formula & symmetry & theory & result \\
\hline
Na3BiSe3 & P213 & GGA-PBE & crystallographic density D$_x$ 4.644 g/cm3; mean NN distance 2.870 Å; unit-cell parameter a 9.031 Å; average nearest-neighbor distance at the 3-coordinate Bi site 2.736 Å \\
trigonal ordered Sn$_{0.5}$Si$_{0.5}$O$_2$ & P321 & GGA-PBEsol & crystallographic density D$_x$ 2.987 g/cm3; mean NN distance 1.749 Å; unit-cell parameter c 9.583 Å; average nearest-neighbor distance at the 4-coordinate Sn site 1.939 Å \\
trigonal zirconium niobium vanadium nitride ZrNb$_4$VN$_6$ & P3m1 & GGA-PBEsol & crystallographic density D$_x$ 7.984 g/cm3; mean NN distance 2.165 Å; unit-cell parameter a 3.089 Å; unit-cell parameter c 15.04 Å; average nearest-neighbor distance at the 6-coordinate Zr site 2.244 Å \\
orthorhombic tungsten chromium osmium oxide W$_2$CrOsO$_{12}$ & Imm2 & GGA-PBEsol & crystallographic density D$_x$ 6.321 g/cm3; mean NN distance 1.808 Å; unit-cell parameter a 7.437 Å; cell length b 7.468 Å; unit-cell parameter c 7.586 Å; average nearest-neighbor distance at the 5-coordinate Os site 1.846 Å \\